Calculated properties

Formula	Symmetry	Case	Method	Remark	Result
orthorhombic lead magnesium oxide (PbMgO2)	Pnma	under 8 GPa	r2SCAN	-	unit cell dimension a 5.748 Å; b 3.686 Å; c-axis lattice parameter 10.10 Å; mass density 8.180 g cm⁻³; mean nearest-neighbor separation 2.039 Å; avg. NN distance at the Mg site (5 neighbors) 2.015 Å
trigonal O5SeTi3	P31m	-	rVV10	without LO-TO splitting	top zone-centre optical mode 600 cm^-1
GaAlN2	I-42d	+1.6% biaxial strain in the (100) plane	MS-B86bl	-	cell volume per atom 11.2 Å3/atom
trigonal sodium scandium cadmium fluoride (NaScCdF6)	P3	-	LDA	-	E_f -3.30 eV per atom
monoclinic As4Rh4STe3	Cm	-	HISS	-	cell volume per atom 19.2 Å3/atom
BaSnWO6	P312	-	MACE-MPA-0 (machine-learned potential)	without LO-TO splitting	top zone-centre optical mode 749 cm^-1
Zr4AlC2As	P-6m2	-	r2SCAN	-	E_f -0.96 eV per atom
hexagonal intermetallic Zr6MnIn2	P-62m	-	OFR2	-	electronic density of states near the Fermi level (within about 0.2 eV) 1.051 states/eV per atom
BeCd3S4	I-42m	on the lattice of BeCd3Se4	r2SCAN	without LO-TO splitting	top zone-centre optical mode 366 cm^-1
monoclinic aluminum tantalum oxide (AlTaO4)	P2/c	-	r2SCAN	-	Debye temperature from elastic constants 598.9 K
rhombohedral Rb4SeTe	R-3m	-	LDA	-	E_f -1.17 eV per atom
t-HfO2	-	+3% strain applied along the [001] axis	r2SCAN	-	strain energy 8.231 meV/atom; uniaxial stress (tension positive) 7.990 GPa
trigonal cesium yttrium cadmium iodide (CsYCdI6)	P312	-	vdW-DF3-opt2	doubtful: it relaxed to a cell whose proportions differ from the given one's by over 8%; without LO-TO splitting	top zone-centre optical mode 169 cm^-1
trigonal SSe3Tl2Y2	P3m1	-	PBEsol	without LO-TO splitting	top zone-centre optical mode 260 cm^-1
Nb2Mo3	R-3m	at 6 GPa	PBEsol	without LO-TO splitting	top zone-centre optical mode 259 cm^-1
rhombohedral gallium aluminum antimonide (Ga7AlSb8)	R3m	-	LDA	doubtful: it includes the strain energy of another functional's geometry	E_f -0.13 eV per atom
cubic osmium silicide (OsSi2)	Fm-3m	constrained to the FeSi2 lattice	r2SCAN	without LO-TO splitting	top zone-centre optical mode 421 cm^-1
tetragonal Pd8STe	P-4	-	PBEsol	-	cell volume per atom 15.5 Å3/atom
tetragonal strontium scandium oxide (Sr3Sc2O6)	I4/mmm	-	M06-SX	-	calculated smallest valence-to-conduction band gap at the same k-point 4.072 eV
orthorhombic vanadium boride (V3B4)	Immm	-2% strain applied along the [100] axis	PBEsol	-	calculated electronic band gap 0.00 eV
tetragonal intermetallic NiPtAl2	I-4m2	-	MACE-MPA-0 (machine-learned potential)	-	C44 48.59 GPa; Poisson's ratio (Hill) 0.419
trigonal In4NSb3	P3m1	-	r2SCAN	-	electronic density of states near the Fermi level (within about 0.2 eV) 0.164 states/eV per atom
rhombohedral magnesium mercury selenide (MgHgSe2)	R3m	-	PET-OMat-S (machine-learned potential)	-	κl,avg (300 K) 2.444 W/(m·K); lattice contribution to the thermal conductivity normal to the c axis at 300 K 2.788 W/(m·K); c-axis component of the lattice thermal conductivity tensor at 300 K 1.756 W/(m·K); average lattice thermal conductivity of the isotopically pure crystal at 300 K 2.482 W/(m·K)
rhombohedral gold copper chloride (AuCuCl6)	R-3	-	PBEsol+DMFT	-	maximum dynamically screened moment of a d shell in the paramagnetic state 0.000 Bohr magnetons; instantaneous d-shell moment (maximum over sites) 0.256 Bohr magnetons